Y-V-Pd compound YV2Pd9 (space group P4/mmm), Ag on the Pd site (site 2 of 4), site fraction 1/18 by r2SCAN → lattice constant a 3.951 Å, lattice constant c 11.94 Å, mean distance from the doped site to its 12 nearest neighbours 2.801 Å, change in volume per atom 0.822 %
IrPdSi2 (iridium palladium silicide) (space group Pmc21), (010) surface plane, film thickness 6.1 Å by HSE06 (remark: doubtful) → work function 4.30 eV
Co-Pt-Ni compound Co3Pt4Ni (space group I4/mmm), neutral Ni antisite on the Co site (next to 4 Ni and 8 Pt), 32-site supercell by SOGGA → density of states within about 0.4 eV of the Fermi level 1.252 states/eV per atom, spin polarisation near the Fermi level -50.92 %, net spin moment of the cell 30.9 μB, largest spin moment on one atom 1.952 μB
Ca-Rh-Zn compound CaRhZn (space group Pnma), (110) surface plane, film thickness 11.1 Å by r2SCAN → density of states within about 0.2 eV of the Fermi level 0.427 states/eV per atom
Ti2TaSi6 (titanium tantalum silicide) (space group C222), Hf on the Ta site, site fraction 1/4 by rev-vdW-DF2 → density of states within about 0.4 eV of the Fermi level 0.341 states/eV per atom
As2Se3, Br substituting for Se (3-fold site) in a sheet, 1 in 27 by r²SCAN+D3(BJ)-ATM (remark: doubtful: the cells may differ in a second way, such as a distortion that only some of them made, so their differences needn't come from the stated change) → substitution energy -0.22 eV
Y-Cu-Ga compound Y5CuGa4 (space group P4/mmm), (110) surface plane, film thickness 7.4 Å by r2SCAN → calculated band gap 0.00 eV
La-Cu-Zn-Ga compound La2CuZn4Ga3 (space group C222), In on the Zn site (site 3 of 3), site fraction 1/12 by r2SCAN → lattice constant a 6.070 Å, lattice constant b 6.092 Å, lattice constant c 10.54 Å, mean distance from the doped site to its 5 nearest neighbours 2.711 Å, change in volume per atom 1.632 %